Simulation summary

GGA-PBE predicts that the point defect Ta_Zr in C3Hf2Zr (P-3m1) (1/4 substitution) has a density of states within about 0.4 eV of the Fermi level of 0.166 states/eV per atom.
WC gives hexagonal B2Ti a density of states within about 0.4 eV of the Fermi level of 0.130 states/eV per atom.
GGA-PBEsol predicts that the point defect V_Fe^{0} in L12 Fe3Ge (periodic cell with 32 atoms) has a density of states within about 0.4 eV of the Fermi level of 0.825 states/eV per atom, a spin polarisation near the Fermi level of -46.07 %, a net spin moment of the cell of 47.83 μB and a largest spin moment on one atom of 2.165 μB.
PBE+D3(BJ) gives a neutral Zr-on-Hf antisite (site 2 of 2) in HfZrS2Te2 (Pm) (24-atom cell) a density of states within about 0.4 eV of the Fermi level of 0.217 states/eV per atom.
r²SCAN predicts that a neutral Hf-on-V antisite in C15 HfV2 (Fd-3m) (24-atom cell) has a density of states within about 0.4 eV of the Fermi level of 1.807 states/eV per atom.
GGA-PBE gives Cr3Ga (Pm-3n) a density of states within about 0.4 eV of the Fermi level of 0.650 states/eV per atom.
GGA-PBE gives Sb substituting for W in WMo3N4 (P-3m1) (1 in 4) a density of states within about 0.4 eV of the Fermi level of 0.381 states/eV per atom.
PW91 gives ordered Hf0.5Ti0.5N (P4/mmm) a density of states within about 0.4 eV of the Fermi level of 0.415 states/eV per atom.
r2SCAN+D3(BJ) predicts that the point defect Bi_Te (next to 3 Ta) in Se2TaTe2W (P3m1) (1/8 substitution) (remark: doubtful: the average over energy may be far from the value at the Fermi level itself, and can even change the other way) has a density of states within about 0.4 eV of the Fermi level of 0.304 states/eV per atom.
GGA-PBEsol predicts that the point defect V_Nb^{0} in beta-NNb2 (periodic cell with 27 atoms) has a density of states within about 0.4 eV of the Fermi level of 0.424 states/eV per atom.
r2SCAN+SOC gives C15 ZrV2 (Fd-3m) a density of states within about 0.4 eV of the Fermi level of 1.800 states/eV per atom.
GGA-PBEsol gives Au substituting for Co in HfCoNiSi2 (I-4m2) (20% Au) a density of states within about 0.4 eV of the Fermi level of 0.605 states/eV per atom, a spin polarisation near the Fermi level of -3.55 % and a largest spin moment on one atom of 0.344 μB.
GGA-PBEsol gives the point defect P_N (site 4 of 4) in HfN6Zr5 (Pmmm) (1/12 substitution) a density of states within about 0.4 eV of the Fermi level of 0.324 states/eV per atom.
GGA-PBEsol gives Bi substituting for Sn (next to 4 Si) in Sn2Ge3Si7 (P3m1) (1 in 6) a density of states within about 0.4 eV of the Fermi level of 0.203 states/eV per atom.
GGA-PBEsol gives AlV (P4/mmm) a density of states within about 0.4 eV of the Fermi level of 0.754 states/eV per atom.
GGA-PBEsol predicts that Ge8NiTiW2 (Pm) has a density of states within about 0.4 eV of the Fermi level of 0.336 states/eV per atom.